Simulation summary

When a neutral In vacancy in Ag2ZnIn2S5 (Cm) is calculated with r²SCAN, the total magnetic moment change ΔM upon vacancy formation is 2.05 μB.